DFT results

DD-PBE0 on HSE06 geometries predicts that a Nb-for-Si substitution in 4H-SiC (4H polytype, charge 0, spin 1/2, on the quasi-cubic site of Si, about C1 symmetry, nucleus: Nb with 4 C at 2.02 to 2.12 Å, part of the defect and with the most spin) (remark: not checked against measurements; not fully relaxed) has a nuclear quadrupole coupling constant for niobium-93 of -54.0 MHz.
r2SCAN on HSE06 geometries gives the complex formed by a Lu-for-Hf substitution and a Nb-for-Hf substitution in monoclinic HfO<sub>2</sub> (No. 14) (charge +1, spin 1/2, about C1 symmetry, nucleus: Nb with 7 O at 1.89 to 2.25 Å, part of the defect, 3.7 Å from the atom with the most spin) (remark: not checked against measurements; the sign means little, as η is near 1) a nuclear quadrupole coupling constant for niobium-93 of -66.0 MHz.